| Crystal | Symmetry | System | Functional | Remark | Result |
|---|---|---|---|---|---|
| La2NiPtP2 | No. 187 | - | r2SCAN meta-GGA | - | plasma energy 2.8 eV; root mean square Fermi speed 0.45 ×10⁶ m/s; states of both spins at Fermi level 0.30 per eV per atom; electron phonon coupling lambda 0.29; transport electron phonon coupling 0.29; phonon energy below which half of the transport coupling lies 14 meV |
| alpha-NaCuPO4 | - | - | r2SCAN meta-GGA | - | highest phonon frequency 1135 cm-1; highest longitudinal phonon frequency at gamma 1135 cm-1; mean phonon frequency 431 cm-1; Debye temperature of the mean phonon frequency 827 K; widest phonon gap 294 cm-1; zero point energy 80.2 meV/atom |
| Li4Ta3NbO12 | R3 | - | r2SCAN meta-GGA | - | band edge's slope at 300 K (valence edge at a fixed lattice) 0.52 meV/K; band edge's zero point shift (valence edge at a fixed lattice) 334 meV; band edge's shift at 300 K (valence edge at a fixed lattice) 424 meV |
| K4P3 | No. 63 | - | HSE06 with spin–orbit coupling | - | undoped Seebeck coefficient with scattering by density of states (300 K) -6 μV/K; undoped Seebeck coefficient with scattering by density of states (600 K) -11 μV/K; undoped Seebeck coefficient with scattering by density of states (900 K) -10 μV/K |
| MgGa2Te2Se2 | No. 1 | for T = 600 K | r²SCAN+rVV10 | - | frequency below which heat is carried (50%) 33 cm-1; frequency below which heat is carried (90%) 75 cm-1 |
| Sr2YAlS5 | No. 36 | - | r2SCAN meta-GGA | - | rms displacement at 298 K (Sr, a) 0.089 Å; rms displacement at 298 K (Sr, b) 0.123 Å; rms displacement at 298 K (Sr, c) 0.112 Å; rms displacement at 298 K (Y, a) 0.079 Å; rms displacement at 298 K (Y, b) 0.094 Å; rms displacement at 298 K (Y, c) 0.097 Å |
| Y2SiO4(CO3) | P-1 | - | r2SCAN meta-GGA | - | mean linear thermal expansion at 300 K 6.8 ppm/K; mean linear thermal expansion from 300 to 1000 K 8.1 ppm/K; fully quasi harmonic thermal expansion at 300 K 7.0 ppm/K; mean Gruneisen parameter at 300 K 1.16; thermal pressure at 300 K 2.8 MPa/K; zero point swelling 0.74 % of volume |
| ordered Cd0.5Zn0.5Te0.5Se0.5 | No. 160 | - | r²SCAN and r²SCAN+rVV10 | - | refractive indices for light polarised (across c) 2.667; refractive indices for light polarised (along c) 2.671 |
| AsOF | No. 9 | holes in the valence band | r²SCAN with spin–orbit coupling | - | Seebeck coefficient at 900 K (doping 1e+18 per cm³) 775 μV/K; Seebeck coefficient at 900 K (doping 1e+19 per cm³) 577 μV/K; Seebeck coefficient at 900 K (doping 1e+20 per cm³) 379 μV/K; Seebeck coefficient at 900 K (doping 1e+21 per cm³) 185 μV/K |
| rhombohedral EuOF | - | for T = 600 K | r2SCAN meta-GGA | - | median free path (heat carriers) 13 nm; median speed (heat carriers) 2.7 km/s; median lifetime (heat carriers) 4.4 ps |
| Sn3PS4F3 | No. 146 | - | r2SCAN meta-GGA | signs depend on the cell's orientation | piezoelectric stress coefficient (e11) 0.02 C/m²; piezoelectric stress coefficient (e14) -0.09 C/m²; piezoelectric stress coefficient (e15) -0.46 C/m²; piezoelectric stress coefficient (e22) -0.31 C/m²; piezoelectric stress coefficient (e31) -0.09 C/m²; piezoelectric stress coefficient (e33) -0.54 C/m² |
| rhombohedral BaTiO3 | - | holes in the valence band | HSE06 with spin–orbit coupling | - | highest power factor over relaxation time (300 K) 37 ×10¹⁰ W/(m K² s); highest power factor over relaxation time (600 K) 68 ×10¹⁰ W/(m K² s); highest power factor over relaxation time (900 K) 90 ×10¹⁰ W/(m K² s) |